First-principles data

Calculations on CoMoP2 (P63/mmc) with WC (remark: doubtful) yield a density of states within about 0.2 eV of the Fermi level of 0.474 states/eV per atom.
Calculations on the (10-10) face of AlCoTi (P6₃/mmc, no. 194) (t_film = 7.2 Å) with PBEsol yield a density of states within about 0.2 eV of the Fermi level of 0.655 states/eV per atom.